DFT results

| compound | theory | remark | result |
|---|---|---|---|
| Ti(0001)/BaNb₇O₉(001) junction, coincidence cell 2 | r2SCAN+rVV10 | - | work of separation 2.65 J m-2; minimum distance across the interface d_min 2.03 Å; work function of the film minus that of the substrate 1.67 eV |
| I4/mmm TiGa3(101) on P42/mnm TaO2(100) | r2SCAN+rVV10 | - | work of separation 1.87 J m-2; minimum distance across the interface d_min 2.02 Å; work function of the film minus that of the substrate -0.233 eV |
| P-43m Cu3NbS4(110) on F-43m ZnTe(110) | r2SCAN+rVV10 | - | work of separation 0.620 J m-2; minimum distance across the interface d_min 2.45 Å; interface dipole potential -0.307 eV |
| ScB₁₂(100)/BiGaO₃(001) junction | r2SCAN+rVV10 | this method failed a lab check: work of separation | work of separation 1.74 J m-2 |
| MnAs(10-10)/La₂O₂Te(101) junction | r2SCAN+rVV10 | this method failed a lab check: work of separation | work of separation 0.508 J m-2 |
| Pb₂ZrTiO₆(110) [perovskite (100)]/LaN(100) junction | r2SCAN+rVV10 | - | work of separation 1.80 J m-2; minimum distance across the interface d_min 1.83 Å; interface dipole potential 1.08 eV |
| R-3m KBiS2(10-14) on R-3m TlBiS2(10-14) | r2SCAN+rVV10 | - | work of separation 0.734 J m-2; minimum distance across the interface d_min 2.84 Å; interface dipole potential -0.474 eV |
| NbIr(100)/Cu(111) junction, coincidence cell 2 | r2SCAN+rVV10 | - | work of separation 3.88 J m-2; minimum distance across the interface d_min 2.42 Å; work function of the film minus that of the substrate -0.356 eV |